Calculated properties

* SnGe$_2$N$_4$ (space group Imma), biaxially strained by +0.5% in the (010) plane: hybrid DFT (HSE06) calculated VBM–CBM gap 2.01 eV
* MgCa$_2$F$_6$ (space group P$\bar{3}$1m), under uniaxial strain of -3% in the [0001] direction: hybrid DFT (HSE06) calculated VBM–CBM gap 8.97 eV
* YGaN$_2$ (space group P$\bar{4}$m2): HSE06@PBE calculated VBM–CBM gap 1.54 eV
* ordered InAs$_{0.5}$P$_{0.5}$ (space group P4/mmm): DFT (LDA) calculated VBM–CBM gap 0.00 eV
* ordered PbBeS$_{0.5}$Se$_{1.5}$ (space group P3m1): evGW@r2SCAN calculated VBM–CBM gap 0.67 eV
* CaHg$_3$F$_8$ (space group Pm$\bar{3}$m): B3PW91 calculated VBM–CBM gap 3.90 eV
* CdPd$_2$Cu (space group Fm$\bar{3}$m): hybrid DFT (HSE06) calculated VBM–CBM gap 0.00 eV
* antimony(III) oxide (space group P2$_1$/c), -3.6% (010) biaxial strain, out-of-plane dimension fixed: evGW0@r2SCAN calculated VBM–CBM gap 3.26 eV; vs experiment: unstrained Sb2O3 (phase not stated): band gap = 4.2 eV
* tetragonal germania, under uniaxial strain of +1.6% in the [001] direction, other dimensions fixed: hybrid DFT (HSE06) calculated VBM–CBM gap 3.38 eV; vs experiment: unstrained GeO2 (rutile, P42/mnm): optical gap = 5.35 eV (direct-allowed transition)
* GeC2N4 (space group Pn-3m): hybrid DFT (HSE06) calculated VBM–CBM gap 5.67 eV
* Nb4NiRu (space group P2/m): DFT (r2SCAN) calculated VBM–CBM gap 0.00 eV
* silicon carbide (space group P3m1), under uniaxial strain of +3% in the [11$\bar{2}$0] direction: HLE17 calculated VBM–CBM gap 2.32 eV; vs experiment: unstrained SiC (4H, P63mc): band gap = 3.2 eV (298 K)